Crystal	Space group	Theory	ΔH_mix relative to Hf4N3 (I4/mmm) and Hf4C3 (I4/mmm) [meV per atom]
Hf4CN2	I-4m2	PET-OMat-S (machine-learned potential)	-26.29